Simulation summary

* Rh(CH3C(CH2)CH3)Cl2* → RhCl2* + CH3C(CH2)CH3* on the Al/Rh-terminated RhAl(110) surface: harmonic transition-state theory on r²SCAN+rVV10//rev-vdW-DF2 (remark: the same calculation in rev-vdW-DF2 missed its lab check on barriers; no saddle, as the path falls straight to the products) log10 of the forward rate constant in s⁻¹ at 200 °C 7.7, log10 of the forward rate constant in s⁻¹ at 300 °C 8.6, log10 of the forward rate constant in s⁻¹ at 400 °C 9.3, log₁₀(k_−1/s⁻¹), reverse step, per site with θ = 1 for each reacting adsorbate, T = 300 °C 7.4
* Ge–Si bond oxidation by peracetic acid in water (GeH(GeH3)(SiH3)–SiH3 cluster model of SiGe), 3 additional explicit water molecules, 1 M etchant, single-step oxidation: PBE0-D3(BJ)/SMD//B3LYP-D4 (remark: this method missed its lab check) Gibbs energy change ΔG for forming the prereaction complex from the separated reactants at 25 °C 19.7 kJ/mol, Gibbs energy of the transition state relative to the separated reactants (Ge-O forms, Si-O forms, Ge-Si breaks, O-O breaks and H transfer, 25 °C) 97.4 kJ/mol, ΔG of the product complex vs. separated reactants (25 °C) -377.6 kJ/mol
* bare Cu(111), reaction [CH2O3S]H* + RuO4 → [CH2O3S]ORuO2(OH)* at a full inhibitor layer of methanesulfonic acid (bound by MeSO3H → CH3SO3* + ½ H2; 5.4 per nm²), 1.48 nm² cell: optB88-vdW//r²SCAN+rVV10 (remark: not checked against measurements; an unconfirmed saddle; the adsorbed precursor is ionized, so this holds only at about one per cell; the reference layer relaxed to a lower form) activation energy from the adsorbed state 1.52 eV
* the gas-phase dissociative electron attachment e⁻ + In(OMe)3 → In(OMe)2⁻ + OCH3: PBE0-D3(BJ)//ωB97X-D3(BJ) (remark: not checked against measurements) Eth (thermochemical, 0 K) 0.12 eV
* interstitial O in amorphous In-Ga-Zn oxide (In:Ga:Zn = 2:1:2): HSE06 (remark: a learned potential made the glass; not checked against measurements, and a related check on crystals missed) standard deviation among sites of the thermodynamic charge transition level (0/-2) 0.23 eV, standard deviation over sites of the (0/-2) transition level above the valence band maximum 0.25 eV
* (111) γ-surface point halfway along 1/6[11-2] in a random fcc Cu0.917Pt0.083 alloy, no solute enrichment or depletion: RPBE on r²SCAN geometries (remark: not checked against measurements) γ_GSF 158 mJ/m²
* an O vacancy in a stack of amorphous SiO2 between Mo(110) electrodes with 1.8 more O per nm², 6.1 Å from the electrode's outer plane at interface 2, in the amorphous SiO2, at a site bonded to 2 Si, 8.9×10¹³ per cm²: LAK (remark: one site in one model) equilibrium defect charge state at the electrode's Fermi level 0.00 e
* In-Ga-Zn oxide (amorphous, 1:3:6 metal atomic ratio), O atom (bonded to 1 Ga and 3 Zn; 2.81 Å from the defect) at interstitial H (charge -1; as a hydroxyl; nearest metals Ga at 2.4 Å, Zn at 2.5 Å, Zn at 2.6 Å, Zn at 2.7 Å and Ga at 2.9 Å): r2SCAN (remark: not checked against measurements; a learned potential made the glass; metals trap two of the electrons, and in HSE06 such forms are almost never as stable as charge +1; includes a lasting rearrangement of the glass; without the cell's charged background, about 0.2 eV higher per unit of positive charge; with the core hole its sign may differ) initial-state O 1s core-level binding energy shift relative to the O average in the defect-free film 0.30 eV, O 1s binding energy shift without final-state effects, relative to the same atom in the absence of the defect 0.05 eV
* the reaction Al(CH3CH(CH2)CH3)2(Cp)* → Al(CH3CH(CH2)CH3)(Cp)* + CH3CH(CH2)CH3* on Al/Ir-terminated IrAl(110): harmonic transition-state theory on optB88-vdW//rev-vdW-DF2 (remark: the same calculation in rev-vdW-DF2 missed its lab check on barriers) log10 of the forward rate constant in s⁻¹ at 200 °C 8.0, log10 of the forward rate constant in s⁻¹ at 300 °C 8.9, log10 of the forward rate constant in s⁻¹ at 400 °C 9.6, log₁₀(k_−1/s⁻¹), reverse step, per site with θ = 1 for each reacting adsorbate, T = 300 °C 4.8, log10 of the reaction probability per incident gas molecule at 300 °C 0.0
* the reaction Al(CH3)2Cl* + TiI4* → Al(CH3)2ClI* + TiI3* on Al-terminated Al3Ti(110): optB88-vdW//rev-vdW-DF2 (remark: the same calculation in rev-vdW-DF2 missed its lab check; an adsorbate has partly split; close to its periodic image, so may depend on the cell's size; only an estimate, as no saddle converged) activation energy Ea (reference: reactants adsorbed separately) 0.20 eV
* MoF6 on clean monoclinic HfO2(-111), intact molecule, surface coverage 0.76 nm^-2: rev-vdW-DF2//r²SCAN+rVV10 (remark: not checked against measurements; at best metastable, as a reacted form is lower in r2SCAN+rVV10) adsorption energy (negative if bound) -2.10 eV
* SiMe2(NMe2)2 adsorbed on bare cubic TaN(100), distorted, intact molecule, surface coverage 0.65 nm^-2: r²SCAN+rVV10 (remark: this method missed its lab check; partly dissociated, with a bond stretched by over 18%; the thin slab distorts; the surface is metastable, as it has a lower form) adsorption energy (negative if bound) -2.51 eV
* wurtzite AlN with Mg on 25% of the cation sites and Ta on 12.5% of the cation sites, (0001) film at +1% biaxial strain, one quasi-random Al30Mg12Ta6N48 cell: HSE06 on r²SCAN+rVV10 geometries (remark: this method missed its lab check) theoretical energy gap (counting any defect levels) 2.80 eV
* BiSbTe3 [P2/m], Zr on Bi's site, an ordered alloy: r²SCAN+rVV10 zirconium Bader net charge at a total defect charge of +1 1.79 e
* La-substituted wurtzite AlN (16.7% cation-site substitution), (0001) film, equibiaxial strain -1%, one SQS realization (Al40La8N48), lowest unconstrained path found for polarization switching in 48 f.u.: HSE06 on r²SCAN+rVV10 geometries theoretical energy gap (at the transition state) 3.49 eV
* HfSi [Pnma], jump of one host Si atom into a neighboring Si vacancy, 3.77 Å jump with fractional vector 0, 1, 0: LAK + a wind-force scattering model (remark: the same calculation in r2SCAN missed its lab check; its sign is often wrong in transition metals) K (= Z*w·ρ, j ∥ jump direction, negative along the electron flow) 282 μΩ·cm